Task: estimate the HISS result for a-HfO2/a-In3GaZn2O8 interface with a nearby oxygen vacancy (0.5 Å into the amorphous In3GaZn2O8 from interface 1) (remark: one site in one model; shallow levels aren't counted; a lower structure may be missing).
Answer: stable defect charge at EF − EV = 0, with EV that of a-In3GaZn2O8 2 e and stable charge state with the Fermi level at the conduction band minimum of a-In3GaZn2O8 0.00 e

Q: What does r2SCAN give for an O atom (bonded to 3 In and 1 Zn; 3.88 Å from the defect) at an O vacancy (charge +2; the missing O was bonded to 1 Ga and 3 Zn; nearest metals Ga at 1.8 Å, Zn at 2.0 Å, Zn at 2.2 Å, Zn at 2.7 Å and In at 3.6 Å) in amorphous 2:1:2 indium-gallium-zinc oxide (remark: not checked against measurements; a learned potential made the glass; without the cell's charged background, about 0.2 eV higher per unit of positive charge; with the core hole its sign may differ)?
A: The initial-state O 1s core-level binding energy shift relative to the O average in the defect-free film is 0.32 eV and the defect-induced initial-state shift in the O 1s binding energy of the same atom is 0.21 eV.

Task: estimate the r²SCAN + Kubo-Greenwood on PBEsol geometries result for random substitution of cobalt by phosphorus in Co (P6_3/mmc) (6.2 per 100 lattice sites, begun with parallel moments, atoms at rest, averaged over directions) (remark: not checked against measurements; functionals differ widely on it; this functional tends to overestimate metals' moments).
Answer: spin-up residual resistivity (spin parallel to the initial moments) 91 μΩ·cm and residual electrical resistivity of the down-spin subband alone (initial moments taken as spin up) 190 μΩ·cm

Q: What does HSE06 give for a silicon-for-copper substitution (Si_Cu) in cuprite (Cu2O)?
A: The closest silicon–oxygen distance, charge state +2 is 1.65 Å, the off-center displacement of Si (charge state +2) is 0.76 Å, the closest silicon–oxygen distance, charge state +1 is 1.68 Å and the off-center displacement of Si (charge state +1) is 0.76 Å.